Formula & Case & Functional & Remark & Bader charge of Sr at the migration saddle point [e] & net spin moment at the transition state of migration [μ_B] & Closest-atom distance from Sr in the transition-state configuration for migration [angstrom] & Host strain energy at the saddle point of the hop [eV] \\
\hline
interstitial Sr in amorphous SiO$_{2}$ & in charge state +2, mean value across supercells & DFT-r2SCAN & a learned potential made the glass & 1.76 & 0 & 2.48 & 1.48 \\
an extra Sr atom in amorphous Al2O3 & charge +2, mean over cells & DFT-r2SCAN & a learned potential made the glass & 1.57 & 0 & 2.22 & 4.67 \\